AlGaIn6Sb8 (Amm2, #38) | SevenNet-l3i5+D3(BJ) (machine-learned potential) | bulk modulus K 44 GPa
diamond-cubic germanium | PET-OMAD-S (machine-learned potential) | bulk modulus K 63 GPa; vs measured: bulk modulus = 75 GPa (4-coordinated)
S5Ta3 (P1, #1) | DFT (PBEsol) | bulk modulus K 98 GPa
Al4AsInP4 (R3m, #160) | DFT (PBEsol) | bulk modulus K 79 GPa
Co5CrMo2 (Cmmm, #65) | DFT (PBEsol) | bulk modulus K 284 GPa
CoNiRh8 (P2/m, #10) | DFT (PBEsol) | bulk modulus K 279 GPa
CaY2O4 (Fd-3m) | HSE06 hybrid DFT | bulk modulus K 120 GPa
FeIrTa5V (Pmm2, #25) | DFT (PBEsol) | bulk modulus K 245 GPa
La3Ag2NiGa3 (P-62m) | SevenNet-l3i5 (machine-learned potential) | bulk modulus K 53 GPa
RhPdBi4 (P4/mmm) | PET-MAD-S 1.6 (machine-learned potential) | bulk modulus K 77 GPa
Fe2MgSc3 (P4/mmm, #123) | DFT (PBEsol) | bulk modulus K 79 GPa
Sc3Ti3Zn7 (R3m, #160) | MACE-MPA-0 (machine-learned potential) | bulk modulus K 84 GPa
Co2PtW (I-4m2, #119) | SevenNet-l3i5 (machine-learned potential) | bulk modulus K 275 GPa
AlY8 (I4/mmm, #139) | DFT (PBEsol) | bulk modulus K 45 GPa
La2LiMgRh2Si4 (C222, #21) | MACE-MPA-0 (machine-learned potential) | bulk modulus K 95 GPa
Co7Pd3 (P-6m2, #187) | MACE-MPA-0 (machine-learned potential) | bulk modulus K 186 GPa
As3In8PSb4 (Pmm2, #25) | PET-OMat-S (machine-learned potential) | bulk modulus K 43 GPa
Zn2CdHgTe3Se (Cm) | Stillinger-Weber (force field) | bulk modulus K 53 GPa
Cs2AgCoI4Cl2 (C2/m) | SevenNet-l3i5+D3(BJ) (machine-learned potential) | bulk modulus K 14 GPa
C2Co5Ga (Immm, #71) | MACE-MPA-0 (machine-learned potential) (remark: not the ground state) | bulk modulus K 201 GPa
MgPb4Sn4Te10Zn (Pm, #6) | PET-OMAD-S (machine-learned potential) | bulk modulus K 42 GPa
NiZrGeAs (P4/nmm) | MACE-MPA-0 (machine-learned potential) | bulk modulus K 138 GPa
CoFe3MnNi3 (I4mm, #107) | MEAM (force field) | bulk modulus K 181 GPa
Te4Tl4Zr (C2/m, #12) | MACE-MPA-0 (machine-learned potential) (remark: doubtful: it relaxed to a cell whose proportions differ from the given one's by over 8%) | bulk modulus K 13 GPa
BiLa7N2Sb2 (I4/mmm, #139) | DFT (PBEsol) | bulk modulus K 68 GPa
Cd4ZnSe2Te3 (Imm2) | DFT (PBEsol) | bulk modulus K 47 GPa
AlKS2 (C2/c, #15) | PET-OMat-S (machine-learned potential) | bulk modulus K 15 GPa
CdGaHgLiTe4 (I-4, #82) | PET-MAD-S 1.6 (machine-learned potential) | bulk modulus K 33 GPa
FeMnPt2 (Cmmm, #65) | MACE-MPA-0 (machine-learned potential) | bulk modulus K 200 GPa
AlN4ScY2 (I-4, #82) | DFT (PBEsol) | bulk modulus K 140 GPa
AgAu4 (I4/m, #87) | PET-MAD-S 1.6 (machine-learned potential) | bulk modulus K 116 GPa
Cu2La2O5 (C2/m, #12) | SevenNet-0 (machine-learned potential) | bulk modulus K 106 GPa